{"formula": "protolytic elimination of HF from RhF5I + HI to form RhF4I2 in the gas phase", "xc": "ωB97X-D3(BJ)", "bond distance d(H–I) (reactant 2, reacting bond) [Å]": 1.61, "Mayer's bond order for the reacting hydrogen-iodine bond in the second-listed reactant": 0.99}
{"formula": "transition state for protolytic elimination of HI from HfI4 + (CH3)2NNH2 to form Hf(CH3N(CH3)NH)I3 in the gas phase", "case": "singlet path, step 2 of 2", "xc": "ωB97X-D3(BJ)", "distance between the H and I atoms that become bonded in the reaction [Å]": 1.78, "bond order (Mayer) of the H–I bond formed on going from reactants to products": 0.76}